DFT results

1. (0001) surface of α-Al2O3, hydroxylated with 15.3 bridging OH per nm², reaction O-AlMeCl* + H2O2 → O-AlCl(OMe)* + H2O (oxidant's insertion; following O-H* + AlMe2Cl → O-AlMeCl* + CH4; the grafted Al is bonded to one O and two OH of the surface), computational cell spanning 1.37 nm^2: RPBE//r2SCAN+rVV10 (remark: not checked against measurements) overall barrier (largest rise from any state to a later one, desorption included) 0.47 eV
2. outward P diffusion step at the Ti5Si3(0001) surface terminated by Si and Ti, 2.1 at./nm² of P, subsurface-to-surface migration between the most stable sites, starting depth up to 2.15 Å: RPBE on rescaled rev-vdW-DF2 geometries (remark: not checked against measurements) overall barrier (without zero-point energy) 2.61 eV
3. HfF4(-111) surface, ligand transfer F* + AlCl(CH3)2 → Cl* + AlF(CH3)2, which hands Cl to a top Hf atom (originally bonded to 6 F), in-plane supercell area: 1.78 nm2: ωB97M-V//r2SCAN+rVV10 (remark: r2SCAN+rVV10 missed its lab check on barriers; a higher saddle may lie on the way; a lower path may exist; a more strongly bound state lies off this path) overall barrier (largest rise from any state to a later one, desorption included) 1.68 eV
4. outward H diffusion step at the TiSi(210) surface terminated by Si and Ti, axes b < c < a, the most weakly bound atom of an adsorbed layer of 10.3 H atoms/nm² (10 per cell), with the others left on the surface, from its most stable site up to 2.15 Å deep to that on the surface: rev-vdW-DF2 (remark: not checked against measurements; the saddle leads to a state with another adatom moved) overall barrier (without zero-point energy) 0.62 eV, zero-point correction to the barrier 0 eV, rate prefactor (300 °C) 9.8e+12 s⁻¹
5. hydroxylated m-HfO2(-111) slab carrying 2.3 terminal OH and 2.3 bridging OH groups per square nanometre, reaction O-TiCl3* + H2O → O-TiCl2(OH)* + HCl (co-reactant's ligand exchange; following O-H* + TiCl4 → O-TiCl3* + HCl; the grafted Ti is bonded to two O of the surface), computational cell spanning 1.31 nm^2: rev-vdW-DF2//r2SCAN+rVV10 (remark: r2SCAN+rVV10 missed its lab check on barriers; a higher saddle may lie on the way; the barrier may be largely the molecule's release from another site; the path ends above the lowest product, and the step's own rise may be far lower; the products lie above the transition state; the saddle covers only part of the step) overall barrier (largest rise from any state to a later one, desorption included) 1.57 eV
6. hydroxylated β-Ga2O3(010), with 5.8 terminal OH and 5.8 bridging OH per nm², reaction O-H* + In(NMe2)3 → O-In(NMe2)2* + HNMe2 (first ligand exchange), 1.37 nm² cell: HSE06-D3(BJ)//r2SCAN+rVV10 (remark: r2SCAN+rVV10 missed its lab check on barriers; a barrierless path may exist; a more strongly bound state lies off this path; the path ends above the lowest product, and the step's own rise may be far lower) overall barrier (largest rise from any state to a later one, desorption included) 0.40 eV
7. outward H diffusion at Ru(10-10), adsorbed hydrogen at 14.4 atoms per nm² (10 per cell), only the most loosely bound atom below the surface, moving from its most favorable site between 2.15 and 4.3 Å deep to the most favorable one at most 2.15 Å deep: RPBE on rescaled rev-vdW-DF2 geometries (remark: not checked against measurements) overall barrier (without zero-point energy) 0.74 eV
8. outward S diffusion at Cu(100), 1.7 S atoms/nm², from the most stable site 2.15–4.3 Å below the surface to the most stable surface site: r2SCAN+rVV10 on rescaled rev-vdW-DF2 geometries (remark: not checked against measurements; the saddle leads to a state with a displaced host atom) overall barrier (without zero-point energy) 0.13 eV
9. Si(100)-2×1 fully terminated by H–Si–Si–H dimers, reaction Si-H* + Sn(iPr)(NMe2)3 → Si-Sn(iPr)(NMe2)2* + HNMe2 (ligand exchange on a hydrogen-ended surface), computational cell spanning 1.18 nm^2: r2SCAN+rVV10 (remark: not checked against measurements; includes a rearrangement after desorption) overall barrier (largest rise from any state to a later one, desorption included) 0.34 eV
10. P migration (outward) at NbSi2(10-12) (Si termination), 1.0 at./nm² of P, subsurface-to-surface migration between the most stable sites, starting depth up to 2.15 Å: rev-vdW-DF2 (remark: not checked against measurements; a host atom moved far off its site; metastable, as a structure with a displaced host atom lies over 1 eV lower; the saddle leads to a state with a displaced host atom) overall barrier (without zero-point energy) 0.01 eV, zero-point correction to the barrier -0.01 eV, rate prefactor (300 °C) 4.2e+12 s⁻¹
11. hydroxylated monoclinic ZrO2(-111), with 4.5 bridging OH per nm², reaction O-H* + Zr(OtBu)4 → O-Zr(OtBu)3* + tBuOH (first ligand exchange), 1.33 nm² cell: rev-vdW-DF2//r2SCAN+rVV10 (remark: r2SCAN+rVV10 missed its lab check on barriers; the path ends above the lowest product, and the step's own rise may be far lower) overall barrier (largest rise from any state to a later one, desorption included) 1.53 eV
12. outward diffusion of N at the Rh(100) surface, the most weakly bound atom of an adsorbed layer of 10.4 N atoms/nm² (6 per cell), with the others left on the surface, from its most stable site 2.15 to 4.3 Å deep to that up to 2.15 Å deep: r2SCAN+rVV10 on rescaled rev-vdW-DF2 geometries (remark: not checked against measurements; a whole plane shifted sideways, so it may depend on the slab's size) overall barrier (without zero-point energy) 0.71 eV
13. Ge(100)-(2×1)-H with singly H-terminated dimer atoms, reaction Ge-H* + Ti(OiPr)4 → Ge-OiPr* + TiH(OiPr)3 (ligand's swap with surface hydrogen), 1.28 nm² simulation cell: rev-vdW-DF2//r2SCAN+rVV10 (remark: not checked against measurements) overall barrier (largest rise from any state to a later one, desorption included) 1.96 eV
14. hydroxylated (0001) surface of hexagonal La2O3 with 10.0 OH groups per nm², reaction O-H* + O-ZrCl3* → (O)2ZrCl2* + HCl (later ligand exchange; following O-H* + ZrCl4 → O-ZrCl3* + HCl; the grafted Zr is bonded to one O and two OH of the surface), 1.20 nm² simulation cell: rev-vdW-DF2//r2SCAN+rVV10 (remark: r2SCAN+rVV10 missed its lab check on barriers; a lower path may exist; may be largely strain; other bonds change too; the path ends above the lowest product, and the step's own rise may be far lower) overall barrier (largest rise from any state to a later one, desorption included) 2.13 eV
15. C penetration into W(100), starting at the energetically preferred surface site and ending at the preferred site in the first 2.15 Å below the surface, 1.2 C atoms/nm²: r2SCAN+rVV10 on rescaled rev-vdW-DF2 geometries (remark: the same calculation in rev-vdW-DF2 missed its lab check) overall barrier (without zero-point energy) 2.78 eV
16. inward diffusion of O at the Ir(100) surface, 1.7 O atoms/nm², from its most stable site on the surface to that up to 2.15 Å deep: rev-vdW-DF2 (remark: this method missed its lab check; the real surface reconstructs, unlike this one) overall barrier (without zero-point energy) 3.41 eV, zero-point correction to the barrier -0.01 eV, rate prefactor (300 °C) 3e+12 s⁻¹